Calculated properties

We ran HSE06-D3(BJ)//r²SCAN+rVV10 on the reaction B-O-H* + HfCl4 → B-O-HfCl3* + HCl (next cycle's ligand exchange; following O-H* + BCl3 → O-BCl2* + HCl and then O-BCl2* + H2O → O-BCl(OH)* + HCl and then O-BCl(OH)* + H2O → O-B(OH)2* + HCl; the grafted B is bonded to one O of the surface) on low-cristobalite SiO<sub>2</sub>(101) with 4.9 single silanol groups per square nanometre (in-plane supercell area 1.63 nm²) (remark: r2SCAN+rVV10 missed its lab check on barriers) and found that its activation barrier (from the adsorbed state) is 0.76 eV, its transition-state energy (relative to the separated reactants) is -0.36 eV, its reverse barrier (from the adsorbed products) is 0.30 eV and its overall barrier (largest rise from any state to a later one, desorption included) is 0.96 eV.
When the reaction CH3* + H* → CH4(g) (recombinative desorption) at neighbouring atoms of two dimers in one row (Si-CH3 and Si-H) on otherwise H-covered Si(001)-2×1 (2.36 nm² cell) is calculated with ωB97M-V//r²SCAN+rVV10 with a CCSD(T) cluster correction (remark: r2SCAN+rVV10 missed its lab check on barriers; a state with two lone dangling bonds may have a lower, spin-polarized form), the activation barrier is 3.44 eV.
When the reaction H2 → H* + H* on amorphous WO<sub>3</sub> with 4.1 OH/nm² (model of the native oxide on W) (in-plane cell area 1.46 nm²) is calculated with rev-vdW-DF2//r²SCAN+rVV10 (remark: r2SCAN+rVV10 missed its lab check on barriers; one patch of a glass that a learned potential made), the activation barrier (from the adsorbed state) is 1.74 eV and the transition-state energy (relative to the separated reactants) is 1.65 eV.
When the reaction Et2S → C4H9S* + H* (by C-H scission, with the H going to the surface's N; Et2S = diethyl sulfide) on bare TiN(100) surface (in-plane cell area 1.16 nm²) is calculated with r²SCAN+rVV10 (remark: this method missed its lab check on barriers), the activation barrier (from the adsorbed state) is 1.22 eV and the transition-state energy (relative to the separated reactants) is 0.15 eV.
When the reaction Ge2H6(g) → GeH3* + GeH3* (dissociative adsorption; GeH3 goes to the Si atom and GeH3 to the Ge atom) at the two atoms of one dimer (bare Si and bare Ge) on otherwise H-covered Si(001) with a (2×1) reconstruction (in-plane supercell area 2.36 nm²) is calculated with ωB97M-V//r²SCAN+rVV10 (remark: r2SCAN+rVV10 missed its lab check on barriers; a lower path may exist), the activation barrier (from the adsorbed state) is 0.93 eV, the transition-state energy (relative to the separated reactants) is 0.29 eV and the overall barrier (largest rise from any state to a later one) is 0.93 eV.
When the reaction F* + MoCl5 → Cl* + MoFCl4 on amorphous Si<sub>3</sub>N<sub>4</sub> slab terminated by F (4.3 per nm²) and NH (4.3 per nm²) (in-plane cell area 1.16 nm²) is calculated with optB88-vdW//r²SCAN+rVV10 (remark: r2SCAN+rVV10 missed its lab check on barriers; a lower path may exist; its edge-sharing tetrahedra may be unusually reactive; one patch of a glass that a learned potential made; the slab has a lower form), the activation barrier (from the adsorbed state) is 1.38 eV and the transition-state energy (relative to the separated reactants) is 0.35 eV.
We ran HSE06-D3(BJ)//r²SCAN+rVV10 on the reaction [C6H6N]* + MoCl5 → Cl* + [C6H6N]MoCl4 at a full inhibitor layer of aniline (bound by aniline + OH* → C6H6N* + H2O; 4.5 per nm²) on amorphous Al2O3 with 7.2 OH per nm² (1.11 nm² cell) (remark: not checked against measurements; a higher saddle may lie on the way; from a constrained structure, not a true saddle; its electronic state is in doubt; one patch of a glass that a learned potential made; the constraint may raise the top; the slab has a lower form) and found that its activation barrier (from the adsorbed state) is 2.29 eV.
We ran r²SCAN+rVV10 on the reaction Ru(dmbd)(CO)2* + H2 → Ru(dmbd)(CO)(H2)* + CO on amorphous HfO2 with 6.7 OH per nm², carrying the product of Ru(dmbd)(CO)3 → Ru(dmbd)(CO)2* + CO (1.19 nm² cell) (remark: not checked against measurements; a higher saddle may lie on the way; one patch of a glass that a learned potential made; the ligand could probably leave far faster unaided; the precursor's own reaction is doubtful; the saddle covers only part of the step) and found that its activation barrier (from the adsorbed state) is 1.49 eV and its transition-state energy (relative to the separated reactants) is 1.41 eV.